Computed values

According to DFT-LDA, Ga2Al2TeS3Se2 (space group P1) (remark: doubtful: it includes the strain energy of another functional's geometry) has an energy of mixing from GaAlS2Se and GaAlTe2Se in the Cm structure of 14.45 meV/atom.